First-principles data

At the PBEsol level, CO₄Sn (C2/m) shows an enthalpy of formation of -1.1 eV/atom.
According to r2SCAN, TaVH (Cm) (remark: doubtful: it includes the strain energy of another functional's geometry) has an enthalpy of formation of -0.1 eV/atom.
According to RPBE, CSi3O8 (P3m1) (remark: doubtful: it includes the strain energy of another functional's geometry) has an enthalpy of formation of -2.0 eV/atom.
According to optB86b-vdW, c-O₂Zr (remark: doubtful: it includes the strain energy of another functional's geometry) has an enthalpy of formation of -3.7 eV/atom. When O2Zr (baddeleyite, P21/c) is measured, the formation enthalpy is -1097.5 kJ/mol (298 K).